Simulation summary

GaCaSr2 (I-4) by r2SCAN -> m(Ca) 0.07 μ_B, m(Ga) -0.14 μ_B
BaMg2Zn (R3m) by r2SCAN -> m(Ba) 0.07 μ_B, m(Zn) -0.04 μ_B
Mg2O2F5 (Cmmm) by r2SCAN -> m(O) 0.29 μ_B
MgNiSnO9P2 (Pnma) by r2SCAN+U -> m(Ni) 1.73 μ_B